Q: What does r²SCAN-D4//ωB97X-D3(BJ) give for gaseous Ni(PF3)4 (name: tetrakis(trifluorophosphine)nickel) (remark: not checked against measurements; the double hybrid and the other functionals disagree)?
A: The vertical IP is 9.45 eV and the adiabatic IE is 8.72 eV.

Q: What does HSE06 on r²SCAN+rVV10 geometries give for Mg-Si co-doped h-BN-like AlN (4.17% Mg, 4.17% Si of cation sites), constrained to be planar (zero external stress, random alloy modelled by one Al$_{44}$Mg$_{2}$Si$_{2}$N$_{48}$ SQS) (remark: this method missed its lab check)?
A: The theoretical electronic band gap (counting any defect levels) is 4.56 eV.

Q: What does HISS give for a-Ga$_{2}$O$_{3}$ with interstitial O (site that at defect charge 0 hosts a peroxo group, with two O–Ga bonds of 1.97 and 1.98 Å from one O and two of 1.94 and 1.95 Å from the other) (remark: a learned potential made the glass; not checked against measurements, and a related check on crystals missed; a single hole may be bound too weakly; one site in one model)?
A: The effective electron–electron correlation energy U is -0.71 eV.

Task: estimate the r²SCAN+rVV10 result for a free-standing (-111) film of 5 cation layers cut from monoclinic (P21/c) HfO2 (with 1 × (O added as a peroxide) on each face per 44 Å² cell) (remark: not checked against measurements).
Answer: mean bond length of peroxide O bound to 2 cations (at the surface) 2.23 Å, mean Bader charge of peroxide O bound to 2 cations (at the surface) -0.62 e, mean bond length of peroxide O bound to 3 cations (at the surface) 2.23 Å and mean Bader charge of peroxide O bound to 3 cations (at the surface) -0.79 e

Q: What does optB88-vdW//rev-vdW-DF2 give for the loss of one F atom from adsorbed SiF$_{3}$ to the Co/Si-terminated CoSi(100) surface, leaving SiF$_{2}$* and F* (remark: not checked against measurements)?
A: The reaction energy relative to isolated adsorbed species, without coadsorbate interactions is 0.56 eV.

Task: estimate the hybrid DFT (HSE06) result for a Si dangling bond (backed by three Si, a centre of the Pb family) near the interface of SiO$_{2}$/Si(111) (model 2) (1.6 Å deep in Si, measured from interface 1) (remark: one site in one model; this method failed its lab check).
Answer: 0/-1 trap level above the valence band edge of amorphous SiO$_{2}$ 4.74 eV and E$_{CBM}$(a-SiO$_{2}$) − ε(0/-1) 2.74 eV

Q: What does DFT (r2SCAN) give for interstitial Ni in zinc-blende GaAs (space group F-43m)?
A: The Q$_{Bader}$(Ni), q = +1 is 0.11 e and the Q$_{Bader}$(Ni), q = 0 is -0.04 e.

Task: estimate the LAK with a full core hole on r²SCAN geometries result for an O atom (of a hydroxyl; neighbours In at 2.14 Å (which has 5 O), In at 2.20 Å (6 O), Zn at 2.47 Å (5 O); H at 0.994 Å; 0.99 Å from the defect) at interstitial H (charge +1; as a hydroxyl; nearest metals In at 2.5 Å, In at 2.7 Å, In at 2.7 Å, Zn at 2.8 Å and Zn at 3.0 Å) in amorphous oxide with a metal composition of In:Ga:Zn = 5:1:6 (1 eV broadening applied, energy calibrant: measured ZnO peak) (remark: not checked against measurements; a learned potential made the glass).
Answer: O K-edge absorption cross section at the 1st of 4 peaks 0.89 Mb, cross section at the 2nd of 4 maxima in the O K-edge NEXAFS 0.60 Mb, peak absorption cross section σ$_{peak}$ at the oxygen K edge (3rd peak out of 4) 1.07 Mb and peak absorption cross section σ$_{peak}$ at the oxygen K edge (4th peak out of 4) 1.20 Mb

Q: What does PBEsol ΔSCF on r²SCAN+rVV10 geometries give for a Mo atom (bonded to 6 C) of intact adsorbed Mo(CO)6 on hydroxylated monoclinic ZrO$_{2}$ ($\bar{1}$11) facet with 4.5 μ-OH groups per nm² (surface coverage 0.75 nm⁻²) (remark: its lab check passed, but had no case like this; its calibration, in a metal, may not carry over; less sure for a transition metal in a compound)?
A: The E$_{B}$(Mo 3d5/2) (adsorbate-free surface E$_{vac}$ = 0, calibrated to one experimental line) is 234.13 eV.

Task: estimate the DFT (r2SCAN) result for a Zn atom (with a share of the trapped electrons; neighbours O at 1.95, 2.12 and 2.29 Å; nearest metal Zn at 2.50 Å; 2.57 Å from the defect) at interstitial H (charge -1; as a hydroxyl; nearest metals Ga at 2.4 Å, Zn at 2.6 Å, Zn at 2.6 Å, In at 2.8 Å and Ga at 2.9 Å) in amorphous oxide with a metal composition of In:Ga:Zn = 2:2:1 (remark: a learned potential made the glass; it may ionize in a larger cell; metals trap two of the electrons, and in HSE06 such forms are almost never as stable as charge +1).
Answer: gain ΔN$_{s}$ in sphere-integrated s-state occupation, referenced to the same atom in the defect-free system 0.12

Q: What does RPBE//rev-vdW-DF2 give for AlH$_{3}$Cl(ads) → AlH$_{3}$(ads) + Cl(ads) on Al-terminated RuAl(100) (remark: this method puts whole depositions too far uphill)?
A: The reaction energy relative to isolated adsorbed species, without coadsorbate interactions is 0.30 eV.

Q: What does DD-PBE0 on HSE06 geometries give for the F–vacancy complex ($\mathrm{F_{i}}$–$\mathrm{V_{Ge}}$) in diamond-cubic germanium (at the measured lattice, charge -2, spin 1/2, about C1 symmetry, nucleus: Ge with 4 Ge at 2.45 to 2.46 Å, 2.46 Å from the atom with the most spin) (remark: probably depends on the cell's size; sensitive to the k-mesh; the isotropic part lacks core polarization)?
A: The isotropic ⁷³Ge hyperfine constant is -11.1 MHz and the uniaxial part (A∥ − A$_{iso}$)/2 of the Ge-73 hyperfine tensor is -1.65 MHz.

Q: What does a collision-limit estimate on ωB97M(2)//PBE0-D3(BJ) give for the gas-phase reaction TiCl(NH2)3 → TiCl(NH2)2 + NH2 (remark: not checked against measurements)?
A: The log10 of an upper bound on the high-pressure rate constant in s⁻¹ at 200 °C is -20.3, the log10 of an upper bound on the high-pressure rate constant in s⁻¹ at 300 °C is -13.5 and the log10 of an upper bound on the high-pressure rate constant in s⁻¹ at 400 °C is -8.8.

Task: estimate the rev-vdW-DF2//r²SCAN+rVV10 result for the etch step (*Si)3SiH + H2(g) → (*Si)2SiH2 + *SiH (H2 breaking the Si-Si back bond) on Si(111) with one H on each top Si atom (surface area of 1.15 nm² per cell) (remark: r2SCAN+rVV10 missed its lab check on barriers).
Answer: activation barrier relative to the adsorbed state 2.73 eV, TS energy relative to separated reactants 2.70 eV and transition-state energy relative to the final state, E$_{TS}$ − E$_{FS}$ 1.84 eV

Q: What does RPBE//r²SCAN+rVV10 give for the reaction Hf-O-H* + SiCl4 → Hf-O-SiCl3* + HCl (next cycle's ligand exchange; following O-H* + HfCl4 → O-HfCl3* + HCl and then O-HfCl3* + H2O → O-HfCl2(OH)* + HCl and then O-HfCl2(OH)* + H2O → O-HfCl(OH)2* + HCl and then O-HfCl(OH)2* + H2O → O-Hf(OH)3* + HCl; the grafted Hf is bonded to one O and one OH of the surface) on α-cristobalite SiO2(101) with 4.9 single silanols per nm² (1.63 nm² cell) (remark: not checked against measurements)?
A: The reactant adsorption energy (negative if bound) is 0.47 eV, the overall reaction energy, from separated reactants to separated products is -0.10 eV, the energy of reaction from isolated reactants to isolated products, at the best site identified is -0.16 eV, the pre-desorption reaction energy, from separated reactants to adsorbed products is -0.27 eV and the desorption energy E$_{des}$ (gaseous product) is 0.17 eV.

Q: What does RPBE at r²SCAN's lattice give for Si replacing Ga (SiGa) in IGZO (space group No. 10) (Ga and Zn ordered in rows, charge +1, Cs symmetry, local vibrational mode: the highest of 4, mainly a stretch of O-Si) (remark: its lab check passed, but had no case like this)?
A: The ω$_{harm}$ is 882 cm^-1.

Task: estimate the r²SCAN+rVV10//rev-vdW-DF2 result for the surface reaction Al(CH$_{3}$)$_{3}$(ads) + MoO$_{2}$Br$_{2}$(ads) → Al(CH$_{3}$)$_{3}$Br(ads) + MoO$_{2}$Br(ads) on Mo(111) (remark: this method puts whole depositions too far uphill).
Answer: reaction energy relative to isolated adsorbed species, without coadsorbate interactions 1.66 eV

Q: What does r²SCAN+rVV10 give for rutile TiO2 with 1 Mg for Ti and 1 O vacancy in 8 formula units (lowest arrangement found, (110) film clamped to the lattice of IrO2, space group Cm) (remark: not checked against measurements; for one orientation of the dopants)?
A: The O contribution to the valence band maximum is 0.99, the Ti contribution to the conduction band minimum is 0.92 and the O contribution to the conduction band minimum is 0.08.

Q: What does ωB97M-V without VV10//ωB97X-D3(BJ) give for gaseous SiH2(thf) (name: dihydrido(tetrahydrofuran)silicon)?
A: The permanent electric dipole moment is 5.89 D.

Task: estimate the ωB97M-V//r²SCAN+rVV10 result for the reaction Al* + F* + C2H6(g) → Al(C2H5)* + HF(g) at a top Al atom (originally bonded to 3 O and 3 F) on fluorinated α-Al2O3(0001), with 15.3 F per nm² (1.37 nm² cell) (remark: not checked against measurements).
Answer: ΔE$_{uptake}$ of the ligand 3.15 eV

Task: estimate the DFT-PBEsol result for SrTiO$_{3}$ (perovskite) ((001) film at +1% biaxial strain, space group Ima2, pseudocubic axes a ≤ b, single domain at 0 K and fixed strain) (remark: the same calculation in r2SCAN+rVV10 missed its lab check; a very soft mode makes the permittivity uncertain normal to the film; the cell is polar, so this may be a frozen ferroelectric's response; omits the quantum motion that keeps real SrTiO3 non-polar).
Answer: min. principal dielectric constant (static) 66.5, middle principal value of the diagonalised static permittivity tensor 191 and maximum principal static relative permittivity 248

Q: What does rev-vdW-DF2 give for the reaction Ni(CH2CHCH2)(Cp)* → Ni(Cp)* + CH2CHCH2* on Al/Ni-terminated NiAl(110) precovered with 2.1 CH2CHCH2 per nm² (0.94 nm² cell) (remark: this method missed its lab check on clean surfaces' barriers; DFT didn't follow the whole path)?
A: The activation energy (E$_{a}$) relative to the adsorbed reactant state is 1.02 eV and the saddle-point energy with respect to the gaseous reactant is 0.30 eV.

Task: estimate the hybrid DFT (HSE06) result for interstitial H near the interface of Si3N4 on Si(001) (4.3 Å into the amorphous Si3N4 from interface 2, bonded to 1 N at charge +1, bonded to 1 Si at charge -1) (remark: one site in one model; this method missed its lab check; includes rebonding).
Answer: ΔQ (+1/-1) 7.3 amu^½ Å

Task: estimate the DFT-PBEsol result for magnesium substituted for silicon at the (011) twin boundary in C54-structured TiSi$_{2}$ (Γ = 1/1.13 atoms/nm², orthorhombic axes labelled so that a < b < c) (remark: not checked against measurements).
Answer: impurity segregation energy at the most favourable site with respect to a substitutional lattice site in bulk TiSi$_{2}$ (negative = exothermic) -0.01 eV